formula	space group	method	remark	theoretical layer band gap [eV]
ULiI4	C2/m, no. 12	HSE06	-	2.25
dysprosium chloride (DyCl3)	Cmcm, no. 63	HSE06	4f levels left out	5.19